Compound & System & Theory & Post-reaction HOMO level of the slab relative to E$_{vac}$ (any gaseous by-product removed) [eV] & Slab LUMO energy relative to vacuum after the reaction step (any gaseous product removed) [eV] & Shift in the cell's dipole toward the vacuum after the step and purge of any gaseous product, referenced to the pre-step surface [e Å] \\
\hline
(101) face of α-cristobalite (SiO$_{2}$) bearing 4.9 single silanols (≡Si–OH) per square nanometre & reaction O-InMe2* + H2Se → O-InMe(SeH)* + CH4 (co-reactant's ligand exchange; following O-H* + InMe3 → O-InMe2* + CH4; the grafted In is bonded to one O and one OH of the surface), in-plane supercell area of 1.63 nm² & r2SCAN+rVV10 & -6.48 & -1.70 & -0.03 \\